compound  method  remark  bond dissociation energy at 0 K [eV]
gas-phase dissociation SnMe(NH2) → SnMe + NH2  ωB97M-V//ωB97X-D3(BJ)  not checked against measurements  3.23
the gas-phase dissociation BMe3(AsH3) → BMe3 + AsH3  ωB97M-V//ωB97X-D3(BJ)  not checked against measurements  0.05
gas-phase dissociation MoCpMe(CO) → MoMe(CO) + Cp  B2GP-PLYP-D3(BJ)//ωB97X-D3(BJ)  not checked against measurements; a ground state's spin is unsure  4.22
gas-phase dissociation Si(nBu)Cl2 → Si(nBu)Cl + Cl  CCSD(T)//ωB97X-D3(BJ)  not checked against measurements  3.31